Calculated properties

## reaction Ir(Me-amd)(CO)2(g) + 1/2 H2O2(g) → Ir(s) + CH3NC(CH3)NCH2(g) + 2 CO(g) + H2O(g), Me-amd: N,N'-dimethylacetamidinate
rev-vdW-DF2 results
remark: this method missed its lab check, putting depositions too far uphill
electronic energy change of the reaction, ΔE: 0.83 eV
reaction Gibbs energy at 200 °C with all gaseous species at partial pressures of 1 bar: -1.05 eV
reaction Gibbs energy at 300 °C with all gaseous species at partial pressures of 1 bar: -1.40 eV
reaction Gibbs energy at 400 °C with all gaseous species at partial pressures of 1 bar: -1.74 eV

## CH2OH(ads) → HCHO(ads) + H(ads) on IrAl(110) with mixed Al/Ir termination
harmonic transition-state theory on RPBE//rev-vdW-DF2 results
log10(k_f/s⁻¹) at 200 °C: 8.7
log10(k_f/s⁻¹) at 300 °C: 9.4
log10(k_f/s⁻¹) at 400 °C: 9.9
lg(k_rev/s⁻¹) at 300 °C, site-normalised, unit coverages: 6.6